Calculated properties

Formula, Symmetry, Method, Result
Na₅VO₄F₂, Amm2, r²SCAN shifted to the HSE06 gap, refractive index for 589 nm light polarised parallel to the a-axis 1.62; nb(589 nm) 1.63; refractive index along the c axis at 589 nm 1.64
BiFeO₃, R3m, r²SCAN+U, mh* (ab plane) 1.3 m0; hole effective mass along the c axis 2.1 m0